{"compound": "Mn2ZnGaGe2", "space_group": "Cmcm, #63", "method": "AM05", "remark": "doubtful: it includes the strain energy of another functional's geometry", "energy of mixing from MnGaGe and MnZnGe in the I4/mmm structure [meV/atom]": -19.73}